Within AM05, the (110) face of CNa (space group No. 142) (7.1 Å thick film) is found to have an ionization energy of 4.61 eV. The (112̄0) face of BeS₃Zn₂ (space group No. 156) (3.7 Å thick film) was studied in r2SCAN, where its ionization energy equals 6.64 eV. Within HSE06, a sheet of InGaSeTe (remark: doubtful) is found to have an ionization energy of 5.29 eV. Within AM05, the (112̄0) face of AgGe₂InO₆ (space group No. 148) (7.8 Å thick film) is found to have an electron affinity of 5.24 eV.